Computed values

- methylated amorphous SiO2 (a model of SiOCH), with 2.8 Si-CH3 and 1.4 OH per nm², reaction MeSO3H → O3SMe* + H* (by O-H scission, opening one of the surface's Si-O bonds; MeSO3H = methanesulfonic acid), 1.45 nm² cell, gas at 10 Pa: transition-state theory on optB88-vdW//r2SCAN+rVV10 (remark: r2SCAN+rVV10 missed its lab check on sticking probabilities; one patch of a glass that a learned potential made; the slab may have a lower form; with estimated vibrations) log k (base 10, k in s⁻¹) for the surface reaction from the adsorbed state at 250 °C -2.7
- amorphous Si3N4 with 4.3 NH2 and 4.3 NH per nm², reaction [C11H19O2]* + Hf(NMe2)4 → NMe2* + [C11H19O2]Hf(NMe2)3 (Hf(NMe2)4 = tetrakis(dimethylamido)hafnium) at a full inhibitor layer of 2,2,6,6-tetramethyl-3,5-heptanedione (enol) (bound by Hthd + NH2* → C11H19O2* + NH3; 1.7 per nm²), less one molecule per cell,, 1.16 nm² cell, gas at 10 Pa: transition-state theory on optB88-vdW//r2SCAN+rVV10 (remark: not checked against measurements; from a constrained structure, not a true saddle; its edge-sharing tetrahedra may be unusually reactive; one patch of a glass that a learned potential made; other bonds change too; the reference layer relaxed to a lower form; the slab has a lower form; with estimated vibrations) log k (base 10, k in s⁻¹) for the surface reaction from the adsorbed state at 250 °C -41.2